| Formula | Case | Functional | Remark | Result |
|---|---|---|---|---|
| clean Rh(111) | reaction AlHMe2 → AlMe2* + H* (dissociative adsorption), 0.99 nm² surface cell | r2SCAN+rVV10 | other bonds change too; r2SCAN+rVV10's magnetism here may be an artefact | zero-point vibrational contribution to the energy of reaction, with the separated reactants as the zero of energy and the product as the final state 0.02 eV |
| NH3 elimination from gaseous HfCl3(NH3)⁺ yielding HfCl3⁺ | - | ωB97M-V//ωB97X-D3(BJ) | not checked against measurements | dissociation energy D_0 2.95 eV |
| dissociative electron ionisation of an isolated IrOBr4 molecule into IrBr4⁺, atomic oxygen and 2 outgoing electrons | - | B2GP-PLYP-D3(BJ)//ωB97X-D3(BJ) | not checked against measurements | 0 K thermochemical limit for the reaction 11.73 eV |
| In2O3 in the amorphous phase | In atom (with a share of the trapped electrons; neighbours O at 2.05, 2.10, 2.24 and 2.38 Å; nearest metal In at 2.89 Å; 2.71 Å from the defect) at interstitial H (charge -1; as a hydroxyl; nearest metals In at 2.7 Å, In at 2.7 Å, In at 2.8 Å, In at 3.0 Å and In at 3.1 Å) | LAK on r2SCAN geometries | such values missed their lab check, which had only other elements; a learned potential made the glass; it may ionize in a larger cell; metals trap two of the electrons, and in HSE06 such forms are almost never as stable as charge +1 | C_Q(¹¹⁵In) 237 MHz; asymmetry parameter of the nuclear quadrupole interaction 0.30 |